Crystal	Space group	Theory	Unit-cell parameter a [Å]	Unit-cell edge length c [Å]
ordered AlP0.75As0.25	R3m	DFT-PBEsol	3.909	38.30